Simulation summary

r2SCAN on r2SCAN+rVV10 geometries run on a free-standing (001) film of 8 cation layers cut from polar orthorhombic (Pca21) ZrO2, polar axis c, with 2 × (O replaced by 2 F) on each face per 27 Å² cell, faces named by its polarization as cut (remark: not checked against measurements) finished: energy of the crystal that it was cut from relative to the bulk monoclinic (P21/c) phase = 50.0 meV per cation
PBEsol on r2SCAN+rVV10 geometries run on a free-standing (001) film of 4 cation layers cut from tetragonal (P42/nmc) HfO2, indexed on a 3.6 × 3.6 × 5.2 Å cell, with 2 × (O replaced by 2 F) on each face per 25 Å² cell (remark: not checked against measurements) finished: energy of the crystal that it was cut from relative to the bulk monoclinic (P21/c) phase = 134.8 meV per cation
PBEsol on r2SCAN+rVV10 geometries run on freestanding Hf0.5Zr0.5O2 membrane with (111) faces and 5 cation layers, derived from the polar oIII polymorph (Pca2_1), c as the polar axis, Hf layers alternating with Zr layers, each surface carrying 4 adsorbed H2O per 45 Å² (remark: not checked against measurements) finished: energy of the crystal that it was cut from relative to the bulk monoclinic (P21/c) phase = 55.2 meV per cation